Computed values

triclinic C4H20MnN2O10S2 (No. 2) by r²SCAN+U+rVV10 → quadrupole coupling size (Mn) 6.25 MHz, highest NQR line (Mn) 1.66 MHz, field gradient Vzz (S) -21.0 ×10²¹ V/m², field gradient's asymmetry (S) 0.02, quadrupole coupling size (S) 35.3 MHz, highest NQR line (S) 17.6 MHz
orthorhombic MoNiPt2 (No. 47) by r2SCAN → mean Bader basin volume (Mo) 12.5 Å³, mean Bader basin volume (Ni) 10.7 Å³, mean Bader basin volume (Pt) 16.6 Å³
orthorhombic Ca3SbP (No. 59) by r²SCAN+rVV10 shifted to the HSE06 gap → refractive index at 589 nm (along a) 3.40, refractive index at 589 nm (along b) 3.53, refractive index at 589 nm (along c) 4.48
monoclinic MnTeSe4 (No. 12) by r²SCAN+rVV10 (remark: metallic, and in good metals electrons carry most of the heat) → bulk over shear modulus 1.82, longitudinal sound speed 3.18 km/s, transverse sound speed 1.79 km/s, mean sound speed 2.00 km/s, Debye temperature 205 K, minimum lattice thermal conductivity 0.45 W/(m K)
tetragonal Zr5GaSb2 (No. 140) by r2SCAN → mean interband ε2 from 800 to 2500 nm 37
orthorhombic Ba4La2Cu6O13 (No. 69) by r2SCAN → bulk modulus 108 GPa
TaMn2Al5 (I4/mmm) by r2SCAN → resistivity times mean free path along worst axis 18.6 ×10⁻¹⁶ Ω m², spin polarisation of current -2 %
tetragonal La2MnZn3Ge4 (No. 115) by r2SCAN → plasma frequency 3.22 eV, rms Fermi velocity 4.51 ×10⁵ m/s, resistivity times mean free path 25.7 ×10⁻¹⁶ Ω m², lowest plasma frequency 1.39 eV, highest plasma frequency 3.82 eV, resistivity times mean free path along best axis 19.3 ×10⁻¹⁶ Ω m²
Li2Cr2PaO7 (Cm) by r²SCAN+U shifted to the HSE06 gap → refractive index at 589 nm (perpendicular to the ab plane) 2.33, refractive index at 589 nm (along b) 2.46, refractive index at 589 nm (along a) 2.81
trigonal Zr4Ge2CN (No. 164) by r2SCAN → mean Bader basin volume (Zr) 13.6 Å³, mean Bader basin volume (Ge) 24.0 Å³, mean Bader basin volume (C) 14.4 Å³, mean Bader basin volume (N) 12.7 Å³
triclinic CaCuW2O8 (No. 2) by r²SCAN+U → quadrupole coupling size (Cu) 70.5 MHz, highest NQR line (Cu) 35.4 MHz, field gradient Vzz (W) 21.5 ×10²¹ V/m², field gradient's asymmetry (W) 0.70
Mg3Zn2As4 (C2/m) by r2SCAN → mean interband ε2 from 800 to 2500 nm 2.7